{"compound": "(2×1) Si₀.₅Ge₀.₅(100) with one hydrogen atom chemisorbed on each atom of the surface dimers", "system": "etch step (*Ge)(*GeH)(*Si)SiH + Cl2(g) → (*Ge)(*GeH)SiHCl + *SiCl (Cl2 breaking the Si-Si back bond), initial d(Si–H) = 1.49 Å, d(Si–Si) = 2.36 Å, d(Si–Ge) = 2.40 and 2.45 Å at the reacting Si, 2.36 Å bond cleaved, 1.22 nm² supercell", "method": "r2SCAN+rVV10", "remark": "not checked against measurements; one random arrangement of the alloy", "E(product) − E(separated reactants) [eV]": -2.28}
{"compound": "H elimination from adsorbed SiH₃Cl to adsorbed SiH₂Cl on Si-terminated IrSi(011) (lattice axes b < a < c) carrying 8.9 Cl/nm²", "system": "1.57 nm² surface supercell", "method": "r2SCAN+rVV10//rev-vdW-DF2", "remark": "not checked against measurements; the layer rearranges into a higher form than its reference, and a lower one may exist", "ΔE_r (each adsorbed species calculated separately) [eV]": -1.36}
{"compound": "F-covered Re(0001) (8.6 F atoms per nm² on the terrace)", "system": "etch step *ReF4 + *F → ReF5(g) (the Re is an adatom, and takes F from the terrace), surface unit cell of 1.05 nm²", "method": "rev-vdW-DF2//r2SCAN+rVV10", "remark": "not checked against measurements; the reference surface relaxed to a lower form; the surface rearranged as it relaxed", "energy change of the surface reaction up to the adsorbed products, without desorption [eV]": 0.08}
{"compound": "otherwise adsorbate-free Ge(001)-(2×1)", "system": "reaction Br* + H* → HBr(g) (recombinative desorption) at neighbouring atoms of two dimers in one row (Ge-Br and Sn-H), surface cell area 2.56 nm²", "method": "HSE06-D3(BJ)//r2SCAN+rVV10", "remark": "not checked against measurements", "ΔE_rxn (separated products) [eV]": 1.56}
{"compound": "decomposition of N₂O* to NO* + N* over Rh(111) in the presence of coadsorbed cyclopentadienyl (Cp) at 1.9 nm⁻²", "system": "1.57 nm² surface supercell", "method": "rev-vdW-DF2", "remark": "not checked against measurements", "ΔE_r (each adsorbed species calculated separately) [eV]": -1.84}
{"compound": "AlH(CH₃)* splitting into AlH* and CH₃* on the (110) facet of D0₂₃-ZrAl₃, Al-terminated", "method": "RPBE//rev-vdW-DF2", "remark": "this method puts whole depositions too far uphill", "ΔE_r (each adsorbed species calculated separately) [eV]": 0.41}
{"compound": "reaction Hf(N(CH3)2)3(NH)* → Hf(N(CH3)2)3N* + H* on Hf/N-terminated HfN(100)", "method": "optB88-vdW//rev-vdW-DF2", "remark": "this method puts whole depositions too far uphill", "ΔE_r (each adsorbed species calculated separately) [eV]": 0.08}
{"compound": "amorphous Hf2Si2O5N2", "system": "reaction Si-N + HCl → Si-Cl + H-N of one molecule with one Si-N bond, lowest found in a search over such bonds", "method": "rev-vdW-DF2 on r2SCAN+rVV10 geometries", "remark": "the same calculation in r2SCAN+rVV10 missed its lab check on reaction energies; a learned potential made the glass; the search is unsure in glasses with a metal", "overall reaction energy from the free gas molecule and guest-free glass to the product (negative if downhill) [eV]": -0.91}
{"compound": "chlorine-passivated (2×1) reconstruction of the silicon (001) surface, outside the reaction site", "system": "reaction InCl3(g) → InCl2* + Cl* (dissociative adsorption) at the two atoms of one dimer (bare Si and bare Si), surface cell area 2.36 nm²", "method": "rev-vdW-DF2//r2SCAN+rVV10", "remark": "not checked against measurements", "energy of the product relative to the separated reactants [eV]": -2.67}
{"compound": "mono-F-terminated Ge(100)-(2×1) (one F bonded to each dimer atom)", "system": "etch step (*Ge)2GeF2 + Cl(g) → (*Ge)GeClF2 + *Ge• (Cl• breaking the Ge-Ge back bond; once the site has reacted with 1 F2), surface unit cell of 1.28 nm²", "method": "RPBE//r2SCAN+rVV10", "remark": "not checked against measurements; without the halogen atom's spin-orbit coupling", "E_rxn at the lowest-energy site found, separated reactants → product [eV]": -1.65}
{"compound": "(01-12) surface of InF₃", "system": "ligand transfer F* + AlCl(CH3)2 → CH3* + AlFCl(CH3), which hands CH3 to a top In atom (originally bonded to 6 F; already with 1 CH3 in place of as many F), surface unit cell of 1.17 nm²", "method": "HSE06-D3(BJ)//r2SCAN+rVV10", "remark": "not checked against measurements; other bonds change too", "overall reaction energy, separated reactants to separated products [eV]": -0.17, "energy change from the separated reactants to the products as adsorbed, desorption not included [eV]": -2.00, "reaction energy of the product desorption step [eV]": 1.83}
{"compound": "conversion of Ni(CH₃NC(CH₃)NCH₂) to Ni plus CH₃NC(CH₃)NCH₂ (all adsorbed) on a Ni₂Al₃(10-11) slab terminated by Al atoms", "method": "optB88-vdW//rev-vdW-DF2", "remark": "this method puts whole depositions too far uphill", "ΔE_r (each adsorbed species calculated separately) [eV]": -0.25}
{"compound": "BHOC(CF₃)(CHC(CF₃)(O))* → hfac* + BH* on Ir(100)", "system": "hfac: hexafluoroacetylacetonate", "method": "RPBE//rev-vdW-DF2", "remark": "not checked against measurements", "ΔE_r (each adsorbed species calculated separately) [eV]": -0.56}
{"compound": "HCHO(ads) → HCO(ads) + H(ads) on Ru(0001) at a PhEt precoverage of 1.3 nm⁻²", "system": "1.59 nm² cell, PhEt: ethylbenzene", "method": "r2SCAN+rVV10//rev-vdW-DF2", "remark": "not checked against measurements; an adsorbed state may be short-lived", "ΔE_r (each adsorbed species calculated separately) [eV]": -0.44}
{"compound": "pristine Co(0001) surface", "system": "reaction SiH2* → SiH* + H* (further dissociation; following SiH4 → SiH3* + H* and then SiH3* → SiH2* + H*; the grafted Si is bonded to three Co of the surface), surface cell area 0.84 nm²", "method": "rev-vdW-DF2//r2SCAN+rVV10", "remark": "not checked against measurements", "ΔE_rxn [eV]": -0.20}
{"compound": "dissociation of adsorbed CH₂CCHC into adsorbed CHCCHC and H on the Al/Ru-terminated RuAl(110) surface", "method": "rev-vdW-DF2", "remark": "not checked against measurements", "ΔE_r (each adsorbed species calculated separately) [eV]": -0.34}
{"compound": "reaction SiCl* → Cl* + Si* on Ni-terminated δ-Ni2Si(100) (axes b < a < c) precovered with 3.8 SiCl per nm²", "system": "1.05 nm² surface supercell", "method": "rev-vdW-DF2", "remark": "not checked against measurements", "ΔE_r (each adsorbed species calculated separately) [eV]": 0.13}
{"compound": "the reaction SiH3Cl* → SiH2Cl* + H* on Ni/Si-terminated NiSi(111) precovered with 1.9 (EtCp) per nm²", "system": "1.54 nm² cell", "method": "optB88-vdW//rev-vdW-DF2", "remark": "not checked against measurements; an adsorbed state may be short-lived", "ΔE_r (each adsorbed species calculated separately) [eV]": -1.26}
{"compound": "cyclo[CCHCHCHCH]* → CHCHCHCCH* on Al-terminated NiAl(100)", "method": "optB88-vdW//rev-vdW-DF2", "remark": "not checked against measurements", "ΔE_r (each adsorbed species calculated separately) [eV]": -0.33}
{"compound": "(101) surface of α-cristobalite SiO₂ with 4.9 Q³ silanols per nm²", "system": "reaction O-AlMe2* + MeNH2 → O-AlMe(NHMe)* + CH4 (co-reactant's ligand exchange; following O-H* + AlMe3 → O-AlMe2* + CH4; the grafted Al is bonded to one O and one OH of the surface), 1.63 nm² surface cell", "method": "RPBE//r2SCAN+rVV10", "remark": "not checked against measurements", "ΔE_rxn (separated reactants → separated products, best site found) [eV]": -1.01, "net energy change for adsorption plus surface reaction, starting from separated reactants and excluding product desorption [eV]": -0.21}
{"compound": "the reaction Mo(NH)(PF3)2* → Mo(NH)(PF3)* + PF3* on Mo/N-terminated β-Mo2N(001)", "method": "RPBE//rev-vdW-DF2", "remark": "this method puts whole depositions too far uphill", "ΔE_r (each adsorbed species calculated separately) [eV]": 0.31}
{"compound": "CH₃CHCHC(ads) → CH₂CHCHC(ads) + H(ads) on C54-TiSi₂(131) (Si/Ti termination, a < b < c)", "method": "rev-vdW-DF2", "remark": "not checked against measurements", "ΔE_r (each adsorbed species calculated separately) [eV]": 0.18}
{"compound": "LaAlO₃ with an amorphous structure", "system": "reaction Al-O + H2 → Al-H + H-O of one molecule with one Al-O bond, reaction at Al in 4-fold O coordination, cleaving a representative 1.76 Å bond to O that is linked to 2 Al and 1 La at 113° and 125° to the cleaved bond", "method": "r2SCAN on r2SCAN+rVV10 geometries", "remark": "the same calculation in r2SCAN+rVV10 missed its lab check on reaction energies; a learned potential made the glass; other bonds change too; the search is unsure in glasses with a metal; the attacked bond doesn't fully break", "overall reaction energy from the free gas molecule and guest-free glass to the product (negative if downhill) [eV]": 1.70}
{"compound": "dissociation of adsorbed CoCl₂ into adsorbed CoCl and Cl on Al/Co-terminated CoAl(110) at a preadsorbed Co coverage of 17.6 nm⁻²", "system": "0.91 nm² surface supercell", "method": "rev-vdW-DF2", "remark": "this method puts whole depositions too far uphill; it may split as it lands; an adsorbed state may be short-lived", "ΔE_r (each adsorbed species calculated separately) [eV]": -0.22}